Simulation summary

* AuNTi3 [#221]: HSE06 hybrid DFT (remark: doubtful: the cells may be in different spin or electronic states, so their differences needn't come from the stated change) lowest optical-branch frequency at the BZ center (negative for an imaginary mode) 135.3 cm⁻¹
* CuTiZr2 [#123]: r2SCAN meta-GGA bulk modulus B0 113 GPa